Computed values

* NaFeP in #129, (1 0 1) surface plane, t_film = 16.4 Å: DFT-PBEsol mean distance to the nearest neighbour 2.407 Å, distance between the film's outermost nuclei 15.66 Å, shortest distance between two atoms 2.125 Å
* In7P4As3 in #1: DD-RSH-CAM theoretical widest gap near the Fermi level 0.856 eV, theoretical gap between filled and empty levels 0.856 eV
* Fe2Co5PtNi4 in #2: EAM (force field) shear modulus (Hill average) 61.61 GPa, Young's modulus (Hill average) 165.4 GPa, highest zone-centre vibration of the computed cell 306.2 cm⁻¹, energy of mixing from FePt3Ni2 and FeCo3Ni2 in the P-1 structure -19.26 meV/atom, Poisson's ratio (Hill average) 0.343, longitudinal speed of sound in a polycrystal 5.002 km/s
* Y5Ni2Te in #69, Se substitutional on Te (SeTe), 1/4 substitution: DFT (LDA) (remark: doubtful: it includes the strain energy of another functional's geometry) substitution energy -0.4 eV
* Cu2ZrS3 in #12: DFT-PBEsol elastic Debye temperature 283.0 K
* CsRb2MgBr5 in #71, (1 0 0) surface plane, t_film = 7.9 Å: DFT-PBEsol electron affinity 2.1 eV
* SrTiPt2Al in #119, neutral antisite Al on the Ti sublattice (AlTi), simulation box of 25 atoms: DFT (r2SCAN) mean outward shift of the defect site's first shell of neighbours 0.002 Å, largest shift of a host atom 0.048 Å
* Ba2SrAl2As4 in #12, (0 1 0) surface plane, t_film = 8.3 Å: HSE12s ionization energy 3.4 eV